First-principles data

At the transition-state theory on rev-vdW-DF2//r²SCAN+rVV10 level, the reaction N-GaMe2* + NH3 + NH3 → N-GaMe(NH2)* + CH4 + NH3 (co-reactant's ligand exchange; following N-H* + GaMe3 → N-GaMe2* + CH4; the grafted Ga is bonded to one N and one NH2 of the surface) on β-Si3N4(0001) surface with 6.0 NH2/nm² and 6.0 NH/nm² (lateral cell size 1.50 nm²) (remark: r2SCAN+rVV10 missed its lab check on barriers) shows a log10 of the first-order rate constant in s⁻¹ for barrier crossing from the adsorbed state at 100 °C of -8.4, a log10 of the first-order rate constant in s⁻¹ for barrier crossing from the adsorbed state at 200 °C of -4.4, a log10 of the first-order rate constant in s⁻¹ for barrier crossing from the adsorbed state at 300 °C of -1.7 and a log10 of the first-order rate constant in s⁻¹ for barrier crossing from the adsorbed state at 400 °C of 0.1.